DFT results

the reaction Rh(acac)(CO)2* → Rh(acac)(CO)* + CO* on Rh(111) precovered with 5.7 NH per nm² (1.57 nm² cell, acac: acetylacetonate) was studied in RPBE//rev-vdW-DF2, where its energy barrier for the surface reaction from the adsorbed initial state equals 0.32 eV, its transition-state level on the energy profile, with the gas-phase reactant as zero equals 0.13 eV and its change in transition-state energy from the clean surface, with both energies relative to the gas equals 0.56 eV. Within optB88-vdW//rev-vdW-DF2, the reaction CH3F* → CH3* + F* on Si-terminated tetragonal MoSi2(112) (remark: the same calculation in rev-vdW-DF2 missed its lab check; a structure isn't fully relaxed) is found to have an energy barrier for the surface reaction from the adsorbed initial state of 0.48 eV and a transition-state level on the energy profile, with the gas-phase reactant as zero of 0.21 eV. Within RPBE//rev-vdW-DF2, the reaction Ru(tmm)(CO)2* → Ru(tmm)(CO)* + CO* on Ru(10-15) (tmm: trimethylenemethane) is found to have an energy barrier for the surface reaction from the adsorbed initial state of 0.02 eV. Within optB88-vdW//rev-vdW-DF2, CHCO(a) → CHC(a) + O(a) on the Mo(321) facet (remark: the same calculation in rev-vdW-DF2 missed its lab check) is found to have an energy barrier for the surface reaction from the adsorbed initial state of 0.35 eV. the reaction SiI3CH3* → CH3* + SiI3* on Si-terminated tetragonal WSi2(112) was studied in RPBE//rev-vdW-DF2 (remark: only an estimate, as no saddle converged; the reactant is unbound in this method, so this means little), where its energy barrier for the surface reaction from the adsorbed initial state equals 1.46 eV. the reaction IrCp(CO)2* → Ir(CO)2* + (Cp)* on Ir(211) was studied in r²SCAN+rVV10//rev-vdW-DF2 (remark: the same calculation in rev-vdW-DF2 missed its lab check; a pose with a barely broken bond is lower; the barrier may be too low, as DFT didn't follow the whole path; it probably has a faster way to split; an earlier saddle may be higher; the top lies below the separated reactants or products), where its energy barrier for the surface reaction from the adsorbed initial state equals -0.05 eV. surface decomposition of SiHCl2* to SiCl2* + H* on the Si termination of NiSi2(111) was studied in rev-vdW-DF2 (remark: this method missed its lab check), where its energy barrier for the surface reaction from the adsorbed initial state equals 0.88 eV. the dissociation step *CNC(CH2)NC → *CNCNC + *CH2 on the (111) facet of Ni was studied in RPBE//rev-vdW-DF2, where its energy barrier for the surface reaction from the adsorbed initial state equals 2.48 eV. splitting of CH3N(CH3)CHC* into N(CH3)2* + CHC* on the mixed aluminum/nickel-terminated NiAl(110) surface was studied in rev-vdW-DF2 (remark: this method missed its lab check), where its energy barrier for the surface reaction from the adsorbed initial state equals 1.19 eV. Within RPBE//rev-vdW-DF2, splitting of chemisorbed TiCl3 into adsorbed TiCl2 and a chlorine adatom on Si-terminated C54-type TiSi2(111) (remark: the saddle has no imaginary mode on a rigid slab; an earlier saddle may be higher; the saddle is mainly another motion than the bond's breaking) is found to have an energy barrier for the surface reaction from the adsorbed initial state of 0.42 eV. the reaction Cu(iPr-amd)* → Cu(CH3CH(CH2)NC(CH3)NCH(CH3)CH3)* + H* on Al-terminated θ-CuAl2(001) precovered with 3.8 CH3 per nm² (1.83 nm² cell, iPr-amd: N,N'-diisopropylacetamidinate) was studied in optB88-vdW//rev-vdW-DF2 (remark: the same calculation in rev-vdW-DF2 missed its lab check on clean surfaces' barriers; the surface itself rearranges; the layer rearranges into a lower form than its reference; the search may have missed a lower arrangement of the layer), where its energy barrier for the surface reaction from the adsorbed initial state equals 1.90 eV. Within rev-vdW-DF2, the reaction CHCCCHCHC* → CHCHCCCH* + C* on Ni/Si-terminated NiSi(111) (remark: this method missed its lab check) is found to have an energy barrier for the surface reaction from the adsorbed initial state of 1.32 eV. the surface dissociation step Al(C2H5)3Cl* + * → Al(C2H5)3* + Cl* on Al/Sc-terminated Al3Sc(111) was studied in RPBE//rev-vdW-DF2 (remark: the barrier may be too low, as DFT didn't follow the whole path), where its energy barrier for the surface reaction from the adsorbed initial state equals 0.19 eV.